First-principles data

| crystal | space group | case | functional | remark | result |
|---|---|---|---|---|---|
| cubic spinel zinc aluminum sulfide | - | S vacancy | r2SCAN with HSE06 band edges | further charges may be stable | zero phonon line (hole capture at charge 0) 1.98 eV; relaxation energy (hole capture at charge 0) 1.29 eV; mean phonon energy (hole capture at charge 0) 20 meV; lower bound on the Huang Rhys factor (hole capture at charge 0) 64.1; classical barrier to nonradiative capture (hole capture at charge 0) 0.09 eV; emission peak if radiative (hole capture at charge 0) 0.69 eV |
| Rb2TbYO4 | No. 164 | O vacancy, Wyckoff position 2d (1/3, 2/3, 0.59) | r2SCAN with HSE06 band edges | further charges may be stable | zero phonon line (electron capture at charge +2) 2.80 eV; relaxation energy (electron capture at charge +2) 0.78 eV; mean phonon energy (electron capture at charge +2) 49 meV; lower bound on the Huang Rhys factor (electron capture at charge +2) 16.2; classical barrier to nonradiative capture (electron capture at charge +2) 1.30 eV; emission peak if radiative (electron capture at charge +2) 2.02 eV |